reaction Ni(EtCp)* → Ni* + (EtCp)* on Al-terminated NiAl(100); RPBE//rev-vdW-DF2 (remark: this method puts whole depositions too far uphill); ΔE_rxn (species adsorbed separately) 0.18 eV
CH3OH(a) → CH2OH(a) + H(a) on Ru(0001) precovered with 0.6 p-cymene/nm², 1.59 nm² cell, cymene: p-cymene; optB88-vdW//rev-vdW-DF2 (remark: the same calculation in rev-vdW-DF2 missed its lab check on clean surfaces' barriers); E_a from the adsorbed reactant 0.79 eV; transition-state energy relative to the separately adsorbed products 0.87 eV
conversion of Al(OH)2(NHAlF2(H2O))(H2O) into AlF2(OOH)(H2O) and Al(OH)2(NH2)(H2O) by reaction with H2O2 in water, undissociated molecules at 1 mol/L in pure water, no explicit solvent; DLPNO-CCSD(T)/CBS//B3LYP-D4 plus ωB97M-V/SMD solvation (remark: checked against only a few measurements); reaction free energy at 25 °C -16.3 kJ mol⁻¹
TaC (space group Fm-3m), Os migration by the vacancy mechanism, on Ta's site, paired with a vacancy of Ta; PBEsol on r2SCAN geometries (remark: the same calculation in r2SCAN missed its lab check); activation energy of diffusion at a fixed vacancy concentration 4.66 eV
gallium nitride, interstitial iridium atom (Ir_i), charge 0, spin 1/2, about Cs symmetry, nucleus: Ga with 4 N at 1.91 to 1.96 Å, 4.28 Å from the atom with the most spin; r2SCAN on HSE06 geometries (remark: the isotropic part lacks core polarization; in a test radical the isotropic part was over 25% off the all-electron value); Fermi contact term for ⁶⁹Ga -8.44 MHz; b(⁶⁹Ga) (axial hf term, A∥ = a + 2b) -0.38 MHz
HZO (space group Pc), carbon–aluminum complex (C_O–Al_Zr), polar orthorhombic phase, Hf and Zr in alternate (001) planes, charge +3, at a 3-fold site of O, C1 symmetry, atom: the defect's C, with 2 O and 1 Al as neighbours; r2SCAN; Einstein frequency along the stiffest axis (all other atoms fixed) 1128 cm⁻¹; Einstein wavenumber along the intermediate principal axis (all other atoms fixed) 1048 cm⁻¹; Einstein wavenumber along the softest principal axis (all other atoms fixed) 519 cm⁻¹
interstitial H in non-crystalline In-Mg oxide of metal ratio In:Mg = 5:1, 145-atom sample no. 4; HSE06 (relaxed in HSE06) + transition-state theory with r2SCAN prefactors (remark: a learned potential made the glass; the activation energy is too high, to judge by measurements on In-Ga-Zn oxides); log10 of the defect diffusivity in cm²/s, charge +1, 100 °C -13.9; log10 of the defect diffusivity in cm²/s, charge +1, 200 °C -11.3; log10 of the defect diffusivity in cm²/s, charge +1, 300 °C -9.6; log10 of the defect diffusivity in cm²/s, charge +1, 400 °C -8.4
hydroxylated m-HfO2(-111) with 2.3 terminal and 2.3 bridging OH groups per nm², band of the rock of CH3 bonded to C (mixed with the rock of CH2 bonded to two C; twist of CH2 bonded to two C; one mode per cell) at the reacting site after the step O-H* + Ru(EtCp)(dmpd) → O-Ru(EtCp)* + Hdmpd (dmpd = 2,4-dimethylpentadienyl), 1.3 nm² cell; r2SCAN+rVV10 (remark: such values missed their lab check in r2SCAN+rVV10; the product may have lower forms); wave number (harmonic) 1104 cm⁻¹
bare hexagonal La2O3(0001), surface O atom (bonded to O and 3 La; 1.4 Å below the adsorbate-free surface's top heavy atom) beside reacted ClF3 (split into ClF (on La) and 2 × F (on La)), coverage 0.83 per nm²; HSE06 ΔSCF on r2SCAN+rVV10 geometries (remark: its lab check passed, but had no case like this; the substrate's O line converged slowly; other products may be lower; a little less sure, as it converged slowly); E_B(O 1s) − E_B(substrate O 1s) 3.16 eV
O vacancy with 2 N in place of 2 O beside it near the interface of amorphous HfO2 on monolayer WS2, 1.1 Å into the amorphous HfO2 from interface 1; TASK (remark: one site in one model; a metastable level in HSE06; involves a charge at which two N have bonded as N2 or its anion; includes a wider rearrangement of the stack; the same calculation in HSE06 missed its lab check); E_t − E_V (+2/+1, ML WS2) 1.18 eV
Ru72Si18N10 in the amorphous state, melt-quenched; PBEsol (remark: a learned potential made the glass); DOS at the Fermi level 0.82 states/(eV atom)
amorphous In-Ga-Zn oxide (In:Ga:Zn = 1:2:1), hydroxyl's O at interstitial H (charge +1); r2SCAN ΔSCF (remark: a learned potential made the glass; some sites include a lasting rearrangement of the glass); 1-sigma scatter of the oxygen 1s core-electron binding energy shift (ΔCEBE) across 32 sites 0.43 eV
Mo(N(CH3)2)4* → Mo(CH3NCH2)(N(CH3)2)3* + H* on Mo(110) with 9.1 CO nm⁻² preadsorbed, 1.75 nm² cell; RPBE//rev-vdW-DF2 (remark: any barrier to entering the layer is left out); apparent activation energy relative to the gas-phase reactant 0.44 eV
Nb on Mo's site beside C on S's site in free-standing monolayer 2H-MoS2; dielectric-dependent range-separated hybrid r2SCAN (remark: such values missed their lab check); (1+/0) CTL above the VBM 0.35 eV; (1+/0) CTL below the CBM 2.40 eV; (+1/0) charge transition level relative to the vacuum level -6.31 eV; (0/1−) CTL above the VBM 1.17 eV; (0/1−) CTL below the CBM 1.59 eV; (0/-1) charge transition level relative to the vacuum level -5.49 eV
gas-phase protolysis Ir(CH2CHCHCH2)Cp + HI → Ir(CH2CHCHCH2)I + CpH; ωB97X-D3(BJ); d(Ir-C) for the reacting bond of reactant 1 2.19 Å; first-reactant Mayer bond order for the Ir–C bond that undergoes reaction 2.16; Hirshfeld stockholder charge of the first reactant's iridium atom 0.15 e; length of the reacting H–I bond in the second reactant 1.61 Å; Mayer bond order of the reacting H-I bond in the second reactant 0.99
Al incorporated in place of trivalent C (bonded to three Si) near the interface between SiO2 and basal-plane 4H-SiC, 0.9 Å into the 4H-SiC from interface 2, the C face, (000-1), of 4H-SiC against SiO2; HSE06 (remark: one site in one model; its depth differs with its charge); total spin magnetization in charge state +1 1 μ_B; Al–O bond length, the shortest bond of the Al atom, in charge state +1 2.048 Å; IAO atomic charge of Al for the defect in charge state +1 0.49 e; largest Hirshfeld atomic magnetic moment, on Si, in charge state +1 0.35 μ_B
amorphous Ga2O3, reaction Ga-O + HBr → Ga-Br + H-O of one molecule with one Ga-O bond, at one 1.96 Å bond picked for a low transition state, with the attacked Ga bonded to 5 O, and the leaving O to 3 Ga at angles of 95° and 106° to the bond, in the product; r2SCAN+rVV10 (remark: a learned potential made the glass; other bonds change too; the molecule falls apart with no barrier); Ga–O distance for the scissile bond (attacked to departing atom) 2.95 Å; Ga···Br separation of the attacked centre and the guest molecule's Br 2.46 Å; r(Br_mol···H_transferred) 3.77 Å; d(O_leaving–H_transferred) 0.99 Å
non-crystalline In–Ga–Zn oxide with [In]:[Ga]:[Zn] = 5:1:6, In atom (bonded to 6 O at 2.09 to 2.32 Å), defect-free, quenched sample 6; LAK on r2SCAN geometries (remark: such values missed their lab check, which had only other elements; a learned potential made the glass); nuclear quadrupole interaction constant C_Q(¹¹⁵In) -152 MHz
cubic In3AlAs4 (space group P-43m), interstitial platinum atom (Pt_i), an ordered alloy; r2SCAN+rVV10 with HSE06 band edges (remark: a lower state may be missing); zero-phonon transition energy for electron capture by the q = +1 defect 0.73 eV; relaxation energy for electron capture in charge state +1 0.26 eV; mean phonon energy of the q → q − 1 electron-capture transition with q = +1 18 meV; lower limit of the Huang-Rhys parameter for electron capture at q = +1 14.6; classical energy barrier to non-radiative electron capture by the defect in charge state +1 0.21 eV; free-to-bound emission linewidth at 300 K (electron capture in charge state +1) 0.28 eV
α-cristobalite SiO2(101) slab bearing 4.9 single silanols (≡Si-OH) per square nanometer of surface, band of the O-H stretch of hydrogen-bonded OH bonded to Si (one mode per cell) at the reacting site before the step O-HfCl3* + iPrOH → O-HfCl2(OiPr)* + HCl (earlier: HfCl4 binds at O-H and loses Cl as HCl), 1.6 nm² cell; PBEsol (remark: such values missed their lab check in r2SCAN+rVV10); wave number (harmonic) 3441 cm⁻¹
non-crystalline In–Ga–Zn oxide with [In]:[Ga]:[Zn] = 2:1:2, Zn atom (bonded to 4 O; 3.64 Å from the defect) at an O vacancy with one H 3.5 Å away (charge -1; as H on metal; the missing O was bonded to 1 In, 1 Ga and 1 Zn; the metals nearest to the vacant site are Zn at 1.7 Å, In at 1.9 Å, In at 2.4 Å, Zn at 3.3 Å and In at 3.4 Å); r2SCAN (remark: not checked against measurements; a learned potential made the glass; it may ionize in a larger cell; metals trap two of the electrons, and in HSE06 such forms are almost never as stable as charge +1; without the cell's charged background, about 0.2 eV higher per unit of positive charge; with the core hole its sign may differ); initial-state ΔBE(Zn 1s) vs. the Zn mean in the defect-free film -0.40 eV; initial-state contribution to the Zn 1s binding energy shift, referenced to the same atom with no defect present -0.01 eV
In-Zn-O in the amorphous phase (In:Zn at. ratio 1:3), O atom (neighbours Zn at 1.95 Å (which has 4 O), Zn at 1.96 Å (4 O), In at 2.10 Å (5 O), Zn at 2.14 Å (4 O)), defect-free, quenched sample 6, 1 eV broadening, energy scale calibrated to ZnO's measured peak; r2SCAN with half a core hole (remark: not checked against measurements; a learned potential made the glass); O K-edge absorption cross section at the 1st of 2 peaks 1.03 Mb; σ_abs at O K-edge peak 2 of 2 0.83 Mb
interstitial H near the interface of amorphous Y2O3 on amorphous SiO2, 1.3 Å into the amorphous SiO2 from interface 1, bonded to 1 O at charge +1, bonded to 1 Si at charge -1; HSE06 (remark: one site in one model; this method missed its lab check); A_iso(1H) of the atom with the highest spin population, q = 0 1420.2 MHz
bare (1-102) surface of α-Al2O3, ordered monolayer of the amine C8H19N (R-NH2 → RNH2*, R = octyl), 2.74 molecules per nm², 2 per cell; r2SCAN+rVV10 on rev-vdW-DF2 geometries (remark: this kind of calculation missed its lab check; such changes were mostly too negative); ΔΦ (vacuum level shift, no band bending) -1.71 eV